Relaxed structures from a DFT study of La substituting for Hf at the (110) twin boundary in monoclinic HfO2

They can include metastable forms and reference structures, such as a clean host or a free molecule. Learned potentials proposed many of the starting structures, and made any amorphous part.

A periodic cell (Hf107LaO216, charge -1), relaxed in r2SCAN:
324
Lattice="9.7484 7.2311 0 -6.1364 7.2311 0 0 0 32.7046" pbc="T T T"
Hf -3.921 6.66 0.067
Hf 1.374 6.662 0.069
Hf 6.664 6.664 0.062
O 1.164 1.112 0.316
O 0.326 8.345 0.325
O 5.621 8.349 0.325
O -0.12 6.231 1.696
O 5.17 6.239 1.688
O -2.782 6.282 1.72
O 2.514 6.293 1.724
O 7.809 6.291 1.716
O 4.329 13.458 1.681
Hf -0.437 0.76 1.802
Hf -1.276 7.992 1.814
Hf 4.016 8.001 1.814
O 2.338 3.19 1.855
O 1.499 10.418 1.863
O 6.788 10.424 1.869
O -0.286 2.841 2.022
Hf -1.384 4.562 2.037
Hf 3.915 4.562 2.01
O -1.125 10.072 2.039
O 4.175 10.078 2.037
Hf 3.075 11.794 2.029
O 1.162 1.007 3.188
O 0.33 8.252 3.211
O 5.619 8.253 3.215
Hf -3.983 6.5 3.443
Hf 1.311 6.502 3.446
Hf 6.611 6.51 3.433
Hf 1.277 3.017 3.582
O -2.274 7.774 3.634
O 3.001 7.809 3.634
O 8.299 7.81 3.629
Hf 0.45 10.26 3.595
Hf 5.734 10.266 3.607
O -2.567 4.743 3.822
O 0.063 4.759 3.779
O 2.732 4.752 3.802
O 5.381 4.764 3.751
O 1.896 11.983 3.811
O 4.52 11.998 3.771
O 2.523 2.512 5.138
O 1.698 9.871 5.246
O -0.123 2.568 5.275
O -0.937 9.815 5.276
O 4.341 9.817 5.256
O 6.988 9.85 5.255
Hf 4.001 4.347 5.443
O -3.898 6.85 5.437
O 6.704 6.849 5.433
O 1.404 6.871 5.442
Hf -1.316 4.35 5.515
Hf 3.138 11.572 5.502
Hf -2.224 8.146 5.668
Hf 3.094 8.144 5.674
Hf 8.374 8.117 5.67
O -1.273 6.357 5.924
O 4.05 6.361 5.931
O 3.207 13.577 5.902
O 0.388 4.598 6.741
O 4.858 11.816 6.741
O 5.645 4.592 6.819
Hf 1.283 2.771 6.981
Hf 0.496 10.044 7.037
Hf 5.789 10.043 7.031
O 2.966 3.934 7.054
Hf -4.851 6.587 7.226
Hf 0.426 6.615 7.216
Hf 5.742 6.625 7.237
O -2.228 4.019 7.306
O 2.202 11.29 7.294
O 0.033 1.086 7.402
O -0.779 8.367 7.421
O 1.889 8.374 7.435
O 4.513 8.406 7.385
O -3.431 8.294 7.463
O 7.16 8.311 7.465
O -3.59 6.135 8.88
O -0.934 6.078 8.912
O 7.046 6.166 8.887
O 1.648 6.34 8.879
O 4.497 6.353 8.944
O 3.536 13.333 8.92
O 1.211 3.107 8.987
O 5.8 10.447 9.043
Hf -2.13 7.83 9.139
Hf 8.447 7.871 9.131
Hf 3.145 7.95 9.145
O 0.517 10.447 9.054
La 3.172 4.468 9.222
Hf -2.21 4.427 9.327
Hf 2.247 11.698 9.325
O -1.34 2.621 9.646
O 3.18 9.919 9.613
O -2.058 9.718 9.729
O 0.385 0.867 10.429
O -0.406 8.071 10.449
O 4.842 8.171 10.521
Hf -4.793 6.334 10.686
Hf 0.511 6.316 10.697
Hf 5.816 6.375 10.71
Hf 0.438 2.895 10.833
O -3.08 7.523 10.925
O 2.236 7.58 10.936
O 7.507 7.588 10.928
Hf -0.368 10.092 10.87
Hf 4.911 10.155 10.867
O -3.409 4.606 11.103
O -0.793 4.661 11.055
O 1.087 11.851 11.095
O 3.697 11.913 11.084
O 1.793 4.594 11.209
O 4.651 4.67 11.2
O 1.721 2.428 12.52
O 0.885 9.714 12.546
O 6.174 9.728 12.546
O -0.912 2.473 12.576
O -1.748 9.681 12.601
O 3.539 9.723 12.589
Hf 3.164 4.193 12.735
O -4.703 6.643 12.724
O 0.594 6.681 12.731
O 5.9 6.681 12.742
Hf -2.134 4.201 12.751
Hf 2.314 11.44 12.752
Hf -3.003 7.953 12.908
Hf 2.304 7.957 12.919
Hf 7.594 7.969 12.928
O -2.017 6.202 13.153
O 3.276 6.201 13.159
O 2.433 13.446 13.154
Hf 0.544 2.661 14.302
O -0.571 4.377 14.318
Hf -0.312 9.896 14.329
Hf 4.987 9.903 14.328
O 3.868 11.614 14.347
O 4.707 4.374 14.367
O 2.106 4.03 14.472
O -3.195 4.053 14.49
Hf -0.411 6.461 14.541
Hf 4.878 6.455 14.55
O 1.249 11.288 14.485
Hf 4.04 13.693 14.546
O -4.203 8.16 14.63
O 1.094 8.179 14.636
O 6.391 8.187 14.64
O -0.724 1 14.66
O -1.566 8.219 14.671
O 3.732 8.227 14.659
O -2.012 6.112 16.038
O 3.275 6.119 16.036
O 2.438 13.353 16.037
Hf -3.059 7.797 16.282
Hf 2.232 7.804 16.285
Hf 7.529 7.805 16.289
O 1.033 2.756 16.372
Hf -2.63 4.18 16.433
Hf 2.673 4.173 16.416
O -4.699 6.384 16.363
O 0.593 6.392 16.36
O 5.887 6.397 16.364
O 0.196 9.985 16.386
O 5.484 9.991 16.386
Hf 1.828 11.411 16.426
O -1.58 2.499 16.726
O -2.42 9.722 16.726
O 2.876 9.729 16.721
O -3.767 4.557 18.102
O -1.131 4.612 18.086
O 1.531 4.554 18.088
O 4.164 4.612 18.082
O 0.688 11.791 18.094
O 3.321 11.845 18.086
Hf 0.023 2.851 18.173
O -3.585 7.65 18.247
O 1.707 7.654 18.248
Hf -0.82 10.081 18.181
Hf 4.473 10.082 18.184
O 7.001 7.655 18.251
O -0.124 0.776 18.447
Hf -5.168 6.285 18.401
Hf 0.127 6.284 18.397
Hf 5.42 6.284 18.401
O -0.964 8.005 18.453
O 4.329 8.007 18.452
O -1.581 2.598 19.604
O -2.425 9.827 19.604
O 2.868 9.829 19.605
Hf -2.564 4.345 19.808
Hf 2.728 4.346 19.8
Hf 1.887 11.579 19.805
O 1.032 3.048 20.01
Hf -2.54 7.817 19.97
Hf 2.754 7.817 19.969
Hf 8.05 7.819 19.97
O 0.19 10.28 20.013
O 5.486 10.277 20.015
O -3.992 6.097 20.202
O -1.33 6.082 20.169
O 1.303 6.095 20.198
O 3.965 6.082 20.166
O 6.598 6.096 20.201
O 3.124 13.315 20.167
O -3.809 8.231 21.623
O 1.485 8.229 21.622
O 6.781 8.23 21.623
O -0.316 1.046 21.66
O -1.158 8.277 21.66
O 4.136 8.277 21.66
O -2.667 3.986 21.814
O 2.629 3.987 21.809
O 1.787 11.218 21.812
Hf -5.25 6.512 21.866
Hf 0.045 6.511 21.865
Hf 5.339 6.511 21.866
Hf 0.94 2.724 22.028
Hf 0.097 9.954 22.031
Hf 5.392 9.953 22.032
O -0.013 4.5 22.299
O 5.283 4.5 22.3
O 4.441 11.731 22.3
O -1.672 6.265 23.122
O 3.622 6.265 23.121
O 2.781 13.496 23.122
Hf -2.605 8.051 23.387
Hf 2.69 8.05 23.386
Hf 7.985 8.051 23.387
Hf -1.711 4.259 23.582
Hf 3.583 4.258 23.579
Hf 2.742 11.49 23.581
O -4.323 6.812 23.658
O 0.971 6.812 23.657
O 6.266 6.812 23.657
O -0.499 2.493 23.784
O 2.15 2.536 23.825
O -1.341 9.724 23.784
O 3.954 9.723 23.784
O 1.309 9.766 23.826
O 6.604 9.766 23.828
O -2.984 4.695 25.231
O 2.311 4.694 25.23
O 1.469 11.925 25.23
O -0.335 4.738 25.276
O 4.959 4.738 25.275
O 4.119 11.969 25.276
O -2.646 7.65 25.4
O 2.649 7.649 25.399
O 7.944 7.649 25.399
Hf 0.877 2.972 25.47
Hf 0.035 10.203 25.471
Hf 5.331 10.203 25.472
Hf -4.364 6.411 25.667
Hf 0.93 6.411 25.667
Hf 6.225 6.41 25.666
O 0.84 0.965 25.936
O -0.002 8.196 25.937
O 5.293 8.196 25.938
O -0.819 2.73 26.761
O -1.66 9.961 26.761
O 3.634 9.961 26.761
Hf -1.771 4.508 27.023
Hf 3.523 4.508 27.02
Hf 2.682 11.739 27.022
O 1.835 3.242 27.242
Hf -1.719 7.949 27.188
Hf 3.575 7.949 27.188
Hf 8.871 7.95 27.187
O 0.993 10.473 27.243
O 6.289 10.472 27.243
O -3.161 6.231 27.434
O -0.517 6.185 27.4
O 2.133 6.23 27.434
O 4.778 6.184 27.4
O 7.428 6.23 27.434
O 3.936 13.416 27.399
O 0.496 1.146 28.892
O -2.978 8.363 28.858
O -0.345 8.377 28.894
O 2.317 8.362 28.858
O 4.949 8.376 28.893
O 7.612 8.363 28.857
O -1.867 4.185 29.044
O 3.429 4.185 29.043
O 2.587 11.415 29.043
Hf -4.429 6.644 29.084
Hf 0.866 6.644 29.084
Hf 6.16 6.644 29.082
Hf 1.732 2.884 29.244
Hf 0.891 10.114 29.245
Hf 6.185 10.115 29.247
O 0.749 4.633 29.455
O 6.044 4.632 29.455
O 5.202 11.864 29.453
O -0.71 6.456 30.615
O 4.588 6.456 30.619
O 3.744 13.686 30.613
Hf -1.804 8.175 30.658
Hf 3.492 8.176 30.657
Hf 8.786 8.175 30.654
O -3.385 6.808 30.811
O 1.91 6.81 30.812
O 7.205 6.806 30.808
Hf -0.857 4.38 30.875
Hf 4.44 4.379 30.87
Hf 3.598 11.61 30.873
O 0.296 2.617 30.971
O 2.933 2.673 30.957
O -0.544 9.847 30.974
O 4.751 9.847 30.973
O 2.092 9.903 30.955
O 7.386 9.904 30.956
O 0.743 4.734 32.334
O 6.036 4.729 32.343
O 5.199 11.962 32.332
Hf 1.785 3.047 32.615
Hf 0.952 10.278 32.619
Hf 6.247 10.281 32.623
O -1.865 4.465 32.679
O 3.423 4.473 32.671
O -2.283 8.074 32.701
O 3.012 8.079 32.7
O 8.302 8.076 32.693
O 2.586 11.696 32.675

A periodic cell (Hf107LaO216, charge -1), relaxed in r2SCAN:
324
Lattice="9.7484 7.2311 0 -6.1364 7.2311 0 0 0 32.7046" pbc="T T T"
O -1.811 4.446 0.016
O 3.485 4.444 0.016
Hf -4.041 6.746 0.02
Hf 1.251 6.746 0.017
Hf 6.548 6.746 0.018
O -2.45 8.256 0.036
O 2.844 8.257 0.035
O 8.14 8.255 0.035
O 2.643 11.677 0.016
O 1.023 1.196 0.322
O 0.181 8.428 0.321
O 5.476 8.427 0.32
O -0.224 6.29 1.69
O 5.072 6.29 1.689
O -2.887 6.353 1.683
O 2.408 6.352 1.679
O 7.704 6.353 1.681
O 4.23 13.521 1.691
Hf -0.544 0.826 1.823
Hf -1.386 8.058 1.823
Hf 3.911 8.057 1.819
O 2.202 3.287 1.884
O 1.361 10.519 1.883
O 6.656 10.518 1.882
Hf -1.478 4.625 2.065
Hf 3.817 4.626 2.066
Hf 2.976 11.857 2.065
O -0.437 2.881 2.159
O -1.278 10.113 2.158
O 4.018 10.113 2.157
O 1.084 1.078 3.206
O 0.243 8.31 3.203
O 5.537 8.309 3.205
Hf -4.084 6.553 3.428
Hf 1.209 6.551 3.42
Hf 6.506 6.552 3.424
Hf 1.165 3.087 3.615
O -2.378 7.822 3.65
O 2.918 7.82 3.644
O 8.213 7.82 3.649
Hf 0.323 10.32 3.615
Hf 5.618 10.319 3.613
O -2.681 4.816 3.844
O -0.045 4.836 3.8
O 2.613 4.817 3.844
O 5.25 4.839 3.801
O 1.773 12.05 3.844
O 4.409 12.069 3.801
O -0.215 2.618 5.293
O 2.436 2.668 5.26
O -1.058 9.852 5.288
O 1.596 9.901 5.255
O 4.238 9.853 5.288
O 6.892 9.899 5.257
O -4.022 6.928 5.437
O 1.274 6.931 5.427
O 6.571 6.928 5.433
Hf -1.422 4.385 5.514
Hf 3.87 4.386 5.517
Hf 3.03 11.618 5.516
Hf -2.32 8.177 5.676
Hf 2.979 8.176 5.664
Hf 8.275 8.174 5.675
O -1.379 6.393 5.942
O 3.912 6.393 5.955
O 3.077 13.625 5.952
O 0.304 4.636 6.742
O 5.596 4.635 6.745
O 4.755 11.865 6.751
Hf 1.225 2.845 7.039
Hf 0.385 10.077 7.034
Hf 5.686 10.079 7.032
Hf -4.965 6.639 7.226
Hf 0.327 6.643 7.205
Hf 5.632 6.637 7.217
O -2.343 4.077 7.303
O 2.951 4.07 7.304
O 2.102 11.315 7.299
O -0.043 1.174 7.425
O -0.889 8.407 7.412
O 4.423 8.405 7.407
O -3.537 8.355 7.465
O 1.762 8.365 7.452
O 7.062 8.354 7.462
O 1.611 6.197 8.841
O -3.704 6.194 8.882
O -1.058 6.155 8.897
O 4.254 6.155 8.917
O 6.888 6.202 8.876
O 3.398 13.39 8.914
O 1.246 3.251 9.045
O 0.409 10.484 9.042
O 5.714 10.464 9.039
Hf -2.273 7.921 9.123
Hf 3.05 7.928 9.088
Hf 8.322 7.921 9.123
Hf -2.32 4.482 9.324
Hf 2.971 4.483 9.322
Hf 2.126 11.72 9.32
O -1.387 2.695 9.576
O -2.24 9.932 9.577
O 3.084 9.943 9.553
O 0.255 0.929 10.422
O -0.578 8.177 10.373
O 4.723 8.169 10.428
Hf 0.396 6.399 10.618
Hf -4.928 6.386 10.684
Hf 5.66 6.38 10.676
O 2.101 7.696 10.825
Hf -0.537 10.18 10.844
Hf 4.757 10.188 10.833
Hf 0.31 2.95 10.854
O 7.346 7.646 10.89
O -3.245 7.666 10.886
O -3.557 4.625 11.071
O -0.885 4.71 11.054
O 1.76 4.655 11.086
O 4.386 4.714 11.063
O 0.907 11.895 11.078
O 3.543 11.946 11.05
O -1.067 2.502 12.505
O 0.563 6.825 12.536
O -1.899 9.784 12.548
O 0.717 9.793 12.519
O 1.572 2.55 12.558
O 3.392 9.815 12.576
O 5.995 9.761 12.553
O 5.779 6.639 12.713
O -4.829 6.65 12.705
Hf -2.36 4.191 12.761
Hf 2.983 4.24 12.77
Hf 2.114 11.485 12.767
Hf -3.095 7.945 12.909
Hf 2.212 8.022 12.852
Hf 7.469 7.977 12.892
O -2.17 6.182 13.001
O 3.176 6.248 13.108
O 2.339 13.476 13.104
Hf 0.419 2.629 14.357
O -3.559 4.273 14.449
Hf -0.438 9.886 14.356
Hf 4.839 9.945 14.367
O 1.717 4.293 14.45
O 4.369 4.331 14.535
O 0.947 11.469 14.454
O 3.54 11.584 14.53
O -1.077 4.013 14.593
La -0.338 6.272 14.567
Hf 4.755 6.488 14.566
O -4.349 8.168 14.569
O 3.658 8.247 14.616
O 6.271 8.217 14.567
O 8.891 8.237 14.62
O -1.766 8.312 14.615
O 1.098 8.357 14.579
Hf 3.91 13.703 14.571
O 3.118 6.21 16
O 2.276 13.437 16.002
O -2.225 6.16 16.127
Hf -2.603 4.176 16.314
Hf 2.715 4.211 16.336
Hf -3.176 7.882 16.257
Hf 2.149 7.946 16.313
Hf 7.392 7.907 16.265
Hf 1.835 11.463 16.332
O 1.111 2.718 16.367
O 5.722 6.55 16.388
O -4.892 6.57 16.402
O 5.566 9.924 16.376
O 0.248 9.969 16.393
O 0.51 6.727 16.581
O 2.943 9.813 16.709
O -1.546 2.494 16.803
O -2.383 9.762 16.751
O -3.744 4.599 18.04
O 1.572 4.618 18.032
O 0.714 11.857 18.044
O -1.083 4.698 18.092
O 4.182 4.7 18.056
O 3.337 11.941 18.07
Hf 0.055 2.929 18.189
Hf -0.792 10.158 18.192
Hf 4.514 10.179 18.194
O 7.096 7.631 18.254
O -3.505 7.669 18.259
O 1.822 7.739 18.331
Hf 5.447 6.35 18.448
Hf -5.139 6.354 18.444
Hf 0.179 6.376 18.508
O -0.01 0.88 18.596
O -0.856 8.127 18.631
O 4.45 8.122 18.562
O -1.56 2.671 19.605
O -2.413 9.913 19.601
O 2.92 9.929 19.615
Hf -2.527 4.434 19.773
Hf 2.761 4.438 19.782
Hf 1.919 11.672 19.784
O 1.048 3.187 20.032
Hf -2.489 7.9 19.985
Hf 2.839 7.916 20.017
Hf 8.109 7.897 19.985
O 0.212 10.413 20.033
O 5.519 10.397 20.033
O -1.282 6.146 20.223
O 4.032 6.146 20.19
O -3.934 6.156 20.231
O 6.656 6.16 20.238
O 3.178 13.373 20.203
O 1.381 6.159 20.266
O -3.763 8.316 21.645
O 6.837 8.313 21.646
O -0.263 1.135 21.69
O 1.54 8.326 21.654
O -1.108 8.371 21.699
O 4.204 8.37 21.705
O 2.708 4.049 21.812
O -2.584 4.056 21.811
O 1.861 11.29 21.816
Hf -5.194 6.599 21.885
Hf 0.098 6.603 21.902
Hf 5.403 6.598 21.892
Hf 0.996 2.817 22.04
Hf 0.156 10.049 22.042
Hf 5.46 10.053 22.042
O 0.065 4.597 22.362
O 5.355 4.595 22.356
O 4.515 11.825 22.352
O 3.671 6.355 23.144
O 2.835 13.586 23.149
O -1.62 6.356 23.159
Hf -2.551 8.146 23.407
Hf 2.748 8.146 23.417
Hf 8.043 8.143 23.407
Hf -1.659 4.348 23.59
Hf 3.633 4.348 23.589
Hf 2.794 11.58 23.59
O -4.267 6.905 23.685
O 1.028 6.911 23.693
O 6.324 6.904 23.688
O -0.446 2.581 23.818
O 2.203 2.629 23.848
O -1.289 9.815 23.823
O 4.007 9.816 23.823
O 6.659 9.86 23.849
O 1.363 9.861 23.851
O -2.926 4.783 25.261
O -0.28 4.825 25.313
O 2.369 4.785 25.261
O 5.014 4.827 25.312
O 1.528 12.016 25.261
O 4.174 12.057 25.312
O 2.704 7.748 25.437
O 7.999 7.749 25.433
O -2.593 7.751 25.433
Hf 0.932 3.063 25.487
Hf 0.09 10.296 25.487
Hf 5.386 10.295 25.487
Hf -4.309 6.504 25.686
Hf 0.985 6.503 25.693
Hf 6.282 6.504 25.69
O 0.889 1.054 25.963
O 0.049 8.286 25.966
O 5.344 8.286 25.964
O -0.734 2.827 26.834
O -1.575 10.06 26.835
O 3.72 10.059 26.835
Hf -1.71 4.598 27.045
Hf 3.585 4.598 27.045
Hf 2.744 11.829 27.045
Hf -1.659 8.038 27.216
Hf 3.638 8.038 27.219
Hf 8.932 8.037 27.216
O 1.918 3.304 27.257
O 1.077 10.536 27.258
O 6.372 10.535 27.258
O -0.461 6.276 27.436
O 4.835 6.276 27.436
O 3.993 13.507 27.435
O -3.11 6.321 27.459
O 2.186 6.321 27.462
O 7.481 6.321 27.46
O 0.561 1.196 28.948
O -2.907 8.428 28.909
O -0.281 8.427 28.949
O 2.388 8.429 28.909
O 5.014 8.427 28.949
O 7.683 8.428 28.909
O -1.854 4.328 29.082
O 3.441 4.327 29.082
Hf -4.351 6.723 29.111
Hf 0.943 6.723 29.112
Hf 6.239 6.723 29.112
O 2.6 11.559 29.082
Hf 1.766 2.982 29.25
Hf 0.924 10.213 29.25
Hf 6.219 10.214 29.25
O 0.754 4.717 29.459
O 6.049 4.717 29.459
O 5.208 11.948 29.459
Hf -1.764 8.255 30.719
Hf 3.531 8.255 30.719
Hf 8.826 8.255 30.718
O -0.56 6.576 30.82
O 4.734 6.576 30.819
O -3.256 6.8 30.83
O 2.04 6.799 30.83
O 7.334 6.8 30.83
O 3.892 13.807 30.817
O -2.33 2.752 30.932
O 2.964 2.751 30.932
Hf -0.824 4.464 30.908
Hf 4.471 4.464 30.908
O 2.123 9.983 30.932
Hf 3.629 11.696 30.908
O 0.322 2.709 30.973
O -0.52 9.94 30.973
O 4.775 9.941 30.973
O 0.796 4.767 32.36
O 6.091 4.767 32.359
O 5.249 11.999 32.359
Hf 1.826 3.07 32.611
Hf 0.984 10.302 32.611
Hf 6.279 10.303 32.61

A periodic cell (Hf107LaO216, charge -1), relaxed in r2SCAN:
324
Lattice="9.7484 7.2311 0 -6.1364 7.2311 0 0 0 32.7046" pbc="T T T"
Hf -4.095 6.638 0.048
Hf 1.201 6.637 0.048
O -1.798 4.307 0.077
O 3.496 4.307 0.076
Hf 6.497 6.637 0.052
O -2.528 8.192 0.1
O 2.767 8.19 0.1
O 8.062 8.192 0.103
O 2.653 11.54 0.075
O 0.951 1.088 0.356
O 0.111 8.318 0.355
O 5.405 8.318 0.353
O -2.929 6.241 1.715
O -0.266 6.174 1.736
O 2.366 6.24 1.716
O 5.029 6.174 1.735
O 7.661 6.242 1.719
O 4.187 13.406 1.735
Hf -0.596 0.711 1.88
O 2.148 3.182 1.934
Hf -1.435 7.943 1.872
Hf 3.859 7.942 1.875
O 1.308 10.41 1.932
O 6.602 10.413 1.933
Hf -1.521 4.512 2.123
Hf 3.774 4.513 2.122
Hf 2.932 11.743 2.122
O -0.5 2.759 2.243
O -1.339 9.99 2.238
O 3.956 9.99 2.235
O 1.042 0.962 3.248
O 5.494 8.193 3.246
O 0.197 8.193 3.251
Hf -4.134 6.429 3.465
Hf 1.164 6.433 3.467
Hf 6.46 6.434 3.473
Hf 1.113 2.97 3.667
O -2.424 7.695 3.696
O 2.869 7.696 3.699
O 8.168 7.694 3.706
Hf 0.27 10.203 3.664
Hf 5.565 10.201 3.666
O -2.735 4.703 3.898
O -0.095 4.725 3.859
O 2.56 4.702 3.897
O 5.199 4.726 3.856
O 1.717 11.931 3.895
O 4.355 11.955 3.854
O 2.379 2.549 5.313
O -1.113 9.739 5.341
O 4.178 9.727 5.335
O 1.536 9.784 5.317
O 6.834 9.775 5.307
O -0.269 2.5 5.353
O -4.079 6.807 5.477
O 1.217 6.805 5.482
O 6.509 6.805 5.485
Hf -1.479 4.265 5.566
Hf 3.813 4.268 5.567
Hf 2.969 11.494 5.567
Hf -2.374 8.056 5.711
Hf 2.922 8.054 5.725
Hf 8.213 8.051 5.734
O -1.439 6.275 6.013
O 3.862 6.275 5.998
O 3.013 13.5 6.002
O 0.231 4.513 6.829
O 5.52 4.511 6.833
O 4.68 11.731 6.8
Hf 1.162 2.722 7.098
Hf 0.33 9.966 7.093
Hf 5.62 9.951 7.089
O -2.406 3.948 7.341
O 2.871 3.971 7.346
Hf -5.023 6.509 7.263
Hf 0.275 6.524 7.27
Hf 5.559 6.525 7.28
O 2.029 11.211 7.356
O -0.103 1.051 7.488
O -3.592 8.239 7.498
O 1.703 8.24 7.505
O 6.99 8.228 7.513
O -0.931 8.299 7.461
O 4.346 8.292 7.471
O -3.771 5.984 8.849
O 1.513 6.11 8.947
O 4.163 6.078 8.941
O -1.109 6.1 8.988
O 6.808 6.085 8.958
O 3.319 13.291 8.976
O 1.223 3.089 9.121
Hf -2.329 7.828 9.126
O 0.382 10.303 9.134
O 5.671 10.309 9.105
Hf 2.948 7.812 9.172
Hf 8.24 7.815 9.191
Hf -2.382 4.381 9.345
Hf 2.923 4.38 9.358
Hf 2.063 11.589 9.379
O -1.432 2.594 9.599
O -2.238 9.841 9.632
O 3.034 9.82 9.59
O 0.051 0.794 10.616
O -3.556 7.645 10.644
O 4.57 8.031 10.555
Hf -5.044 6.262 10.713
O -0.835 8.031 10.735
Hf 0.304 6.303 10.773
Hf 5.597 6.298 10.758
Hf 0.238 2.839 10.908
O 1.918 7.641 10.929
O 7.213 7.621 10.936
Hf 4.705 10.059 10.903
O 4.335 4.644 11.039
Hf -0.576 10.118 10.952
O -3.583 4.535 11.108
O -0.936 4.597 11.065
O 1.721 4.605 11.094
O 3.476 11.791 11.074
O 0.863 11.783 11.155
O -1.146 2.491 12.64
O 1.443 2.634 12.632
O 0.707 9.684 12.629
O 3.346 9.717 12.644
O 5.918 9.67 12.611
O -4.854 6.364 12.736
Hf -2.376 4.128 12.757
Hf 2.887 4.274 12.784
O 0.563 6.491 12.804
O 5.786 6.509 12.791
La -2.977 7.948 12.783
O -1.803 10.055 12.784
Hf 2.124 11.394 12.816
Hf 7.452 7.897 12.942
Hf 2.168 7.934 12.951
O -1.935 5.977 13.23
O 3.225 6.202 13.168
O 2.325 13.397 13.154
Hf 0.456 2.627 14.524
O -3.345 4.025 14.549
Hf -0.416 9.902 14.514
Hf 4.874 9.863 14.48
O 1.949 4.121 14.582
O 1.011 8.13 14.622
O 6.274 8.112 14.616
O 8.897 8.194 14.641
O 1.09 11.318 14.569
O 3.665 11.533 14.597
Hf 3.941 13.676 14.595
Hf -0.482 6.383 14.678
Hf 4.779 6.442 14.678
O -4.38 8.116 14.651
O 3.625 8.197 14.668
O -0.743 4.248 14.845
O -1.552 8.181 14.774
O 4.55 4.359 14.881
O -2.146 6.129 16.073
O 3.154 6.19 16.106
O 2.317 13.378 16.058
Hf -3.16 7.855 16.289
Hf 2.128 7.897 16.329
Hf 7.433 7.864 16.314
Hf -2.438 4.12 16.392
Hf 2.864 4.161 16.419
O -4.824 6.46 16.447
Hf 1.983 11.387 16.427
O 1.289 2.582 16.505
O 0.483 6.517 16.496
O 5.766 6.535 16.485
O 0.455 9.788 16.518
O 5.73 9.777 16.485
O 3.096 9.709 16.731
O -1.374 2.416 16.794
O -2.226 9.675 16.779
O -3.647 4.522 18.086
O -1.015 4.605 18.127
O 1.651 4.553 18.105
O 4.28 4.613 18.137
O 0.799 11.779 18.093
O 3.427 11.843 18.118
Hf 4.615 10.075 18.245
Hf 0.163 2.84 18.254
O -3.41 7.567 18.289
O 1.868 7.608 18.326
O 7.186 7.567 18.314
Hf -0.694 10.062 18.254
Hf -5.056 6.266 18.475
Hf 0.24 6.267 18.512
Hf 5.528 6.276 18.511
O 0.09 0.798 18.678
O -0.768 8.03 18.684
O 4.53 8.039 18.673
O -1.49 2.587 19.646
O -2.345 9.818 19.641
O 2.961 9.83 19.634
Hf -2.458 4.346 19.832
Hf 2.837 4.353 19.844
Hf 1.993 11.585 19.843
Hf -2.415 7.808 20.031
Hf 2.886 7.823 20.046
Hf 8.187 7.813 20.042
O 1.124 3.1 20.097
O 0.278 10.332 20.093
O 5.578 10.325 20.091
O -1.205 6.047 20.256
O -3.859 6.074 20.28
O 1.441 6.079 20.301
O 4.09 6.059 20.257
O 6.73 6.074 20.298
O 3.249 13.278 20.253
O -0.197 1.046 21.749
O -3.694 8.226 21.696
O 1.601 8.235 21.702
O 6.899 8.228 21.7
O -1.044 8.278 21.745
O 4.254 8.282 21.751
O -2.522 3.963 21.867
O 2.773 3.961 21.873
Hf -5.128 6.507 21.93
Hf 0.164 6.511 21.94
Hf 5.461 6.512 21.942
O 1.931 11.19 21.869
Hf 1.062 2.726 22.1
Hf 0.218 9.957 22.099
Hf 5.518 9.959 22.098
O 0.126 4.505 22.414
O 5.42 4.506 22.414
O 4.579 11.735 22.41
O -1.558 6.264 23.207
O 3.737 6.266 23.208
O 2.896 13.494 23.203
Hf 8.102 8.049 23.464
Hf -2.491 8.05 23.46
Hf 2.805 8.053 23.466
Hf -1.6 4.257 23.645
Hf 3.696 4.259 23.648
Hf 2.854 11.49 23.646
O -4.208 6.812 23.735
O 1.088 6.815 23.739
O 6.384 6.814 23.741
O -0.39 2.489 23.876
O 2.262 2.536 23.906
O -1.231 9.721 23.875
O 4.064 9.722 23.878
O 1.42 9.769 23.906
O 6.716 9.768 23.905
O -2.87 4.689 25.318
O 2.425 4.689 25.319
O 1.584 11.921 25.319
O -0.224 4.727 25.369
O 5.071 4.727 25.369
O 4.229 11.958 25.368
Hf 0.986 2.967 25.54
O -2.543 7.659 25.49
O 2.752 7.66 25.493
O 8.048 7.658 25.492
Hf 0.145 10.198 25.54
Hf 5.44 10.198 25.54
Hf -4.259 6.412 25.737
Hf 1.035 6.411 25.74
Hf 6.331 6.411 25.741
O 0.935 0.957 26.017
O 0.094 8.188 26.017
O 5.389 8.188 26.017
O -0.672 2.734 26.908
O -1.515 9.966 26.907
O 3.782 9.966 26.909
Hf -1.661 4.499 27.103
Hf 3.634 4.499 27.104
Hf 2.794 11.73 27.103
O 1.977 3.195 27.308
Hf -1.611 7.94 27.277
Hf 3.686 7.941 27.279
Hf 8.98 7.94 27.28
O 1.136 10.426 27.308
O 6.431 10.425 27.308
O -3.068 6.225 27.512
O -0.417 6.179 27.489
O 2.227 6.225 27.514
O 4.878 6.179 27.49
O 7.522 6.225 27.515
O 4.037 13.41 27.489
O 0.61 1.08 29.012
O -2.855 8.316 28.976
O -0.232 8.312 29.012
O 2.44 8.316 28.978
O 5.064 8.312 29.012
O 7.736 8.316 28.979
O -1.836 4.247 29.141
O 3.459 4.246 29.141
O 2.617 11.477 29.141
Hf -4.303 6.617 29.163
Hf 0.992 6.617 29.164
Hf 6.287 6.618 29.166
Hf 1.787 2.886 29.297
Hf 0.947 10.117 29.297
Hf 6.242 10.118 29.297
O 0.768 4.615 29.507
O 6.063 4.615 29.507
O 5.221 11.847 29.507
Hf -1.745 8.15 30.801
Hf 3.55 8.149 30.803
Hf 8.845 8.15 30.805
O -0.519 6.479 30.927
O 4.775 6.478 30.924
O -3.218 6.675 30.892
O 2.077 6.674 30.892
O 7.372 6.675 30.895
O 3.935 13.71 30.927
O 0.333 2.609 31.013
O 2.979 2.65 30.97
Hf -0.811 4.359 30.97
Hf 4.484 4.359 30.97
O -0.508 9.839 31.013
O 4.787 9.84 31.013
O 2.138 9.881 30.971
O 7.433 9.881 30.971
Hf 3.643 11.591 30.97
O 0.811 4.645 32.411
O 6.105 4.645 32.411
O 5.264 11.877 32.411
Hf 1.834 2.936 32.656
Hf 0.992 10.168 32.655
Hf 6.287 10.168 32.656
